Calculated properties

A neutral silicon antisite on the germanium site (Si_{Ge}) (site 2 of 2) in Ge2Si9C (P3m1) (relative to the pure elements, supercell of 48 atoms) was studied in PET-OMat-S (machine-learned potential), where its defect formation energy equals -0.14 eV.
Within PBEsol, a neutral sulfur antisite on the cobalt site (S_{Co}) in costibite (CoSbS) (relative to the pure elements, supercell of 24 atoms) is found to have a defect formation energy of 2.60 eV.
Within r²SCAN+D3(BJ)-ATM, a neutral titanium self-interstitial (Ti_{i}) in Ti3Mo3C2P4 (P-3m1) (relative to the pure elements, supercell of 48 atoms) is found to have a defect formation energy of 3.28 eV.
A neutral zirconium vacancy defect (Vac_{Zr}) (3-fold site) in Hf2Zr2N3 (R3m) (28-atom supercell, -0.8% in-plane biaxial strain, (0001)-oriented in the ordered crystal's frame, pure-element reservoirs) was studied in PBE, where its defect formation energy equals 3.10 eV.
A neutral silicon vacancy defect (Vac_{Si}) (next to 4 Sn) in Sn2SiGe3 (P3m1) (relative to the pure elements, supercell of 36 atoms) was studied in PBEsol (remark: doubtful), where its defect formation energy equals 1.08 eV.
A neutral phosphorus vacancy defect (Vac_{P}) in Cs3P2Cl9 (P-3m1) (relative to the pure elements, supercell of 28 atoms) was studied in LDA (remark: doubtful: it includes the strain energy of another functional's geometry), where its defect formation energy equals 3.33 eV.
Within rVV10, a neutral Nb vacancy (next to 2 C and 4 N) in Ti3Nb2CN4 (Cm) (30-atom cell, from the pure elements) (remark: doubtful: it includes the strain energy of another functional's geometry) is found to have a defect formation energy of 1.66 eV.
Within PBE+D3(BJ), a neutral As vacancy (next to 1 Al and 3 Ga) in InGa2AlAs4 (P3m1) (32-atom cell, from the pure elements) (remark: doubtful: it includes the strain energy of another functional's geometry) is found to have a defect formation energy of 3.09 eV.